Calculated properties

* calcium mercury bromide (CaHgBr2) (R-3m, rhombohedral): r2SCAN meta-GGA mean clamped-ion dielectric constant 2.871, static refractive index n(0) averaged over directions 1.694, signed birefringence (nε − nω) -0.109
* Sr-Ga-Sn compound Sr2GaSn (Amm2, orthorhombic): SevenNet-l3i5 (machine-learned potential) average volume per atom 33 A^3/atom
* MnFe2ZnN (P4/mmm): PBEsol+SOC net magnetic moment μ 1.3 μB/atom
* Se3 Te4 Zn7 (R3m, rhombohedral): PET-MAD-S 1.6 (machine-learned potential) (remark: without LO-TO splitting) top zone-centre optical mode 232 cm⁻¹
* strontium magnesium chromium oxide (Sr2MgCrO6) (I4/m, tetragonal): HSE06 hybrid DFT (remark: doubtful) calculated VBM–CBM gap 1.4 eV
* sodium yttrium ruthenium hydride (NaYRuH6) (F-43m, cubic), -2.4% (111) biaxial strain, out-of-plane dimension fixed: r2SCAN meta-GGA lowest zone-center optical phonon frequency (negative if imaginary) 178.1 cm⁻¹, mean clamped-ion dielectric constant 4.993, static refractive index n(0) averaged over directions 2.235, signed birefringence (nε − nω) -0.003
* α-CdSO4: HSE06+BSE electron–hole binding energy of the lowest direct excitonic state 0.813 eV, index of refraction at 589 nm (excitons included) 1.766
* ordered Cd0.25Zn0.75S0.75Se0.25 (R3m, rhombohedral), shear strain of +1.5% between the [0001] and [11-20] directions: Stillinger-Weber (force field) strain energy Es 0.491 meV atom⁻¹, τ_shear 0.482 GPa
* Ba2IrCu (Amm2): r2SCAN meta-GGA lowest zone-center optical phonon frequency (negative if imaginary) 40.11 cm⁻¹
* ZrSSe (P3m1): HSE06+D3(BJ) calculated lowest direct bandgap 2.067 eV
* Hg4ZnSTe4 (Cm): Stillinger-Weber (force field) average volume per atom 31 A^3/atom
* La-Ni compound LaNi2 (Fd-3m, cubic), lattice parameters set to LaRh2 values: DFT (PBEsol) density of electronic states g(E) within roughly 0.2 eV on either side of the Fermi level 0.597 states/eV per atom, maximum local spin moment 0.000 μB
* V-W compound V3W5 (Im-3m, cubic), biaxial ε∥ = +1.5%, (110) plane: HSE06 hybrid DFT average volume per atom 15 A^3/atom
* Pt-Cd compound PtCd2 (Cmcm, orthorhombic), lattice parameters set to PtAg2 values: r2SCAN meta-GGA density of electronic states g(E) within roughly 0.2 eV on either side of the Fermi level 0.294 states/eV per atom, Drude ħω_p (rms average over x, y and z) 7.477 eV, bulk resistivity × MFP, directional mean 9.934 10⁻¹⁶ Ω m²
* A-type La2O3, +3% strain applied along the [11-20] axis: DD-RSH-CAM calculated VBM–CBM gap 6.4 eV; vs experiment: unstrained La2O3 (P-3m1): band gap = 6.0 eV (indirect, approximate)
* Ba-Pd-Ag compound BaPdAg2 (R-3m, rhombohedral): r2SCAN meta-GGA lowest zone-center optical phonon frequency (negative if imaginary) 44.27 cm⁻¹